r2SCAN+rVV10//rev-vdW-DF2 run on surface reaction SiBrCl(ads) → SiCl(ads) + Br(ads) on ScSi(010) with mixed Sc/Si termination (c < a < b) (remark: the same calculation in rev-vdW-DF2 missed its lab check; the saddle is mainly another motion than the bond's breaking) finished: forward activation barrier from the adsorbed reactant = 0.00 eV
RPBE//rev-vdW-DF2 run on elementary step Si3H8* → SiH3SiHSiH3* + H* on the Si termination of NbSi2(10-12) at 5.2 nm⁻² I precoverage, 1.53 nm² cell (remark: an adsorbed state may be short-lived; the layer rearranges into a higher form than its reference, and a lower one may exist; the reactant is unbound in this method, so this means little) finished: forward activation barrier from the adsorbed reactant = 0.73 eV
rev-vdW-DF2 run on decomposition of adsorbed SiClN(CH3)2 to adsorbed N(CH3)2 and adsorbed SiCl on Co/Si-terminated CoSi2(110) (remark: this method missed its lab check) finished: forward activation barrier from the adsorbed reactant = 0.48 eV
r2SCAN+rVV10//rev-vdW-DF2 run on the reaction Mo(CO)6* → Mo(CO)5* + CO* on Si-terminated Mo5Si3(110) (remark: the same calculation in rev-vdW-DF2 missed its lab check) finished: forward activation barrier from the adsorbed reactant = 0.58 eV, transition-state energy relative to the gas-phase reactant = 0.16 eV
r2SCAN+rVV10//rev-vdW-DF2 run on surface reaction CH3CH2I_ads → C2H5_ads + I_ads on Mo(110) with 10.7 × 10¹⁴ cm⁻² of preadsorbed CO, 1.12 nm² cell (remark: the same calculation in rev-vdW-DF2 missed its lab check on clean surfaces' barriers) finished: forward activation barrier from the adsorbed reactant = 1.07 eV, reverse activation energy relative to the separately adsorbed products = 2.52 eV, transition-state energy relative to the gas-phase reactant = 0.41 eV, E_TS(covered) − E_TS(clean), both relative to the gas phase = 1.72 eV
RPBE//rev-vdW-DF2 run on SiH3Cl* → SiH2Cl* + H* on the Si-terminated tetragonal MoSi2(112) surface with 4.0 PF3/nm² preadsorbed, 1.24 nm² cell (remark: an adsorbed state may be short-lived; the layer has a lower arrangement that the search missed; the search may have missed a lower arrangement of the layer; the reactant is unbound in this method, so this means little) finished: forward activation barrier from the adsorbed reactant = 0.70 eV
r2SCAN+rVV10//rev-vdW-DF2 run on N2H4* dissociation to NH2NH* + H* on CH3/Ru(0001) with 5.9 CH3 species/nm², slab area 1.02 × 10⁻¹⁴ cm² per cell (remark: the same calculation in rev-vdW-DF2 missed its lab check on clean surfaces' barriers) finished: forward activation barrier from the adsorbed reactant = 0.84 eV, reverse activation energy relative to the separately adsorbed products = 1.39 eV, E_TS(covered) − E_TS(clean), both relative to the gas phase = 0.43 eV
rev-vdW-DF2 run on the reaction SiIN(CH3)2* → SiN(CH3)2* + I* on Si/Ti-terminated C54-TiSi2(131) (axes a < b < c) (remark: this method missed its lab check; a bond is so stretched that an adsorbate may be little more than its pieces) finished: forward activation barrier from the adsorbed reactant = 0.37 eV
r2SCAN+rVV10//rev-vdW-DF2 run on reaction RuCp2* → Ru(Cp)* + (Cp)* on Al-terminated RuAl(100) precovered with 2.5 (Cp) per nm², 1.61 nm² cell (remark: the same calculation in rev-vdW-DF2 missed its lab check on clean surfaces' barriers; only an estimate, as no saddle converged) finished: forward activation barrier from the adsorbed reactant = 3.07 eV, transition-state energy relative to the gas-phase reactant = 2.36 eV
optB88-vdW//rev-vdW-DF2 run on SiH3CH3* → SiH2CH3* + H* on the Si-terminated MnP-type RhSi(011) surface (b < a < c setting) with 12.6 Si nm⁻² preadsorbed, 1.58 nm² cell (remark: the same calculation in rev-vdW-DF2 missed its lab check on clean surfaces' barriers; the search may have missed a lower arrangement of the layer) finished: forward activation barrier from the adsorbed reactant = 0.66 eV, reverse activation energy relative to the separately adsorbed products = 1.38 eV, transition-state energy relative to the gas-phase reactant = 0.24 eV
r2SCAN+rVV10//rev-vdW-DF2 run on the reaction SiH2OC(CH3)(CHC(CH3)(O))* → SiHOC(CH3)(CHC(CH3)(O))* + H* on Pt(111) (remark: the same calculation in rev-vdW-DF2 missed its lab check; the saddle is mainly another motion than the bond's breaking) finished: forward activation barrier from the adsorbed reactant = 0.07 eV
optB88-vdW//rev-vdW-DF2 run on reaction SiH(CH3)3* → SiH(CH3)2* + CH3* on Ir(111) precovered with 1.9 hfac per nm², 1.61 nm² cell, hfac: hexafluoroacetylacetonate (remark: the same calculation in rev-vdW-DF2 missed its lab check on clean surfaces' barriers; the barrier may be too high, as the path starts above the reactants' lowest state; further bonds break past the saddle) finished: forward activation barrier from the adsorbed reactant = 1.78 eV, transition-state energy relative to the gas-phase reactant = 1.08 eV
optB88-vdW//rev-vdW-DF2 run on the reaction Al(dmap)I* → AlI* + dmap* on Al-terminated Ni2Al3(10-11), dmap: 1-dimethylamino-2-propoxide (remark: the same calculation in rev-vdW-DF2 missed its lab check; DFT didn't follow the whole path) finished: forward activation barrier from the adsorbed reactant = 0.91 eV
r2SCAN+rVV10//rev-vdW-DF2 run on the reaction CH3NCCH* → CH2NCCH* + H* on Al/Cu-terminated θ-CuAl2(101) (remark: the same calculation in rev-vdW-DF2 missed its lab check) finished: forward activation barrier from the adsorbed reactant = 1.31 eV
r2SCAN+rVV10//rev-vdW-DF2 run on reaction Al(N(CH3)2)3* → Al(N(CH3)2)2* + N(CH3)2* on Al-terminated D023-ZrAl3(110) (remark: the same calculation in rev-vdW-DF2 missed its lab check) finished: forward activation barrier from the adsorbed reactant = 0.62 eV, transition-state energy relative to the gas-phase reactant = -2.45 eV
RPBE//rev-vdW-DF2 run on the reaction Rh(EtCp)(cod)* → Rh(cyclo[CH2CH2CHCHCH2CHCHCH])(EtCp)* + H* on Rh(211) precovered with 7.3 CO per nm², 1.78 nm² cell, cod: 1,5-cyclooctadiene (remark: the saddle has no imaginary mode on a rigid slab; the reactant is unbound in this method, so this means little) finished: forward activation barrier from the adsorbed reactant = 1.39 eV